First-principles data

We ran DFT-LDA on 3R-CaSi2(10-11) surface (t_film = 9.7 Å) and found that its D(E) averaged from about 0.2 eV below to about 0.2 eV above EF is 0.529 states/eV per atom. When α-Sn(111) surface (11.5 Å thick hydrogen-passivated film) is calculated with PBEsol+D3(BJ) (remark: doubtful), the D(E) averaged from about 0.2 eV below to about 0.2 eV above EF is 0.030 states/eV per atom. We ran DFT (PBEsol) on the (101) surface of L10 NiFe in P4/mmm (12.3 Å film) and found that its D(E) averaged from about 0.2 eV below to about 0.2 eV above EF is 0.829 states/eV per atom, its spin polarization near the Fermi level is -56.51 % and its highest spin moment of any atom is 2.817 μB. When the (010) surface of Ni3In2Sb2 in Cm (4.1 Å film) is calculated with DFT-LDA, the D(E) averaged from about 0.2 eV below to about 0.2 eV above EF is 0.670 states/eV per atom. When the (001) surface of rock-salt TiN in Fm-3m (8.4 Å film) is calculated with DFT (r2SCAN), the D(E) averaged from about 0.2 eV below to about 0.2 eV above EF is 0.532 states/eV per atom. We ran DFT (r2SCAN) on the (11-20) surface of TiMoN2 in P-6m2 (7.0 Å film) and found that its D(E) averaged from about 0.2 eV below to about 0.2 eV above EF is 0.602 states/eV per atom. When the (100) face of monoclinic Ta2WMo2 intermetallic in C2/m, no. 12 (t_film = 6.5 Å) is calculated with DFT (PBEsol), the D(E) averaged from about 0.2 eV below to about 0.2 eV above EF is 1.210 states/eV per atom. We ran r²SCAN+rVV10 on orthorhombic palladium nickel germanide PdNiGe2 in Pmn21, no. 31 and found that its D(E) averaged from about 0.2 eV below to about 0.2 eV above EF is 0.304 states/eV per atom. We ran DFT (PBE) on β-MnO2 (remark: not the ground state; doubtful) and found that its D(E) averaged from about 0.2 eV below to about 0.2 eV above EF is 0.143 states/eV per atom and its spin polarization near the Fermi level is 91.01 %. When beta-brass (CuZn) in Pm-3m, no. 221 is calculated with MS2, the D(E) averaged from about 0.2 eV below to about 0.2 eV above EF is 0.243 states/eV per atom and the mean magnitude of the group velocity on the Fermi surface is 13.57 10⁵ m/s. When a (001) film of LiZn (about 7 Å thick) is calculated with DFT (PBE) (remark: doubtful), the D(E) averaged from about 0.2 eV below to about 0.2 eV above EF is 0.486 states/eV per atom. When monoclinic vanadium tantalum telluride VTaTe4 in P2/m, no. 10 is calculated with LDA (VWN), the D(E) averaged from about 0.2 eV below to about 0.2 eV above EF is 0.673 states/eV per atom, the spin polarization near the Fermi level is 5.95 % and the highest spin moment of any atom is 0.899 μB.